DFT results

With RPBE//rev-vdW-DF2, we obtain for the reaction Mo(CH2CHCH2)Cp(CO)2* → Mo(CH2CHCH)Cp(CO)2* + H* on Mo(110) precovered with 9.1 NH per nm² (slab area 1.75 × 10⁻¹⁴ cm² per cell) (remark: the layer has a lower arrangement that the search missed; the layer rearranges into a higher form than its reference, and a lower one may exist; it binds differently on the clean surface) a transition-state energy relative to that on the clean surface, both referenced to the gas phase of 3.12 eV.
Calculations on CH3CH2OH* decomposition to CH2CH2OH* + H* over Rh(111) in the presence of coadsorbed ethylcyclopentadienyl (EtCp) at 1.9 nm⁻² (slab area 1.57 × 10⁻¹⁴ cm² per cell) with rev-vdW-DF2 (remark: this method missed its lab check on clean surfaces' barriers; it binds differently on the clean surface; the clean surface's cell may differ in width) yield a transition-state energy relative to that on the clean surface, both referenced to the gas phase of 0.29 eV.
With r2SCAN+rVV10//rev-vdW-DF2, we obtain for the reaction IrF6* → IrF5* + F* on Ir(211) precovered with 3.7 B per nm² (1.09 nm² cell) (remark: the same calculation in rev-vdW-DF2 missed its lab check on clean surfaces' barriers; the clean surface was searched harder than the layer; the clean surface's value is doubtful; further bonds break past the saddle) a transition-state energy relative to that on the clean surface, both referenced to the gas phase of -0.95 eV.
Calculations on CH3OH(a) → CH2OH(a) + H(a) on Ru(0001) precovered with 1.3 hexafluoroacetylacetonato ligands/nm² (1.59 nm² cell, hfac: hexafluoroacetylacetonate) with rev-vdW-DF2 (remark: this method missed its lab check on clean surfaces' barriers; the clean surface's cell may differ in width) yield a transition-state energy relative to that on the clean surface, both referenced to the gas phase of -0.34 eV.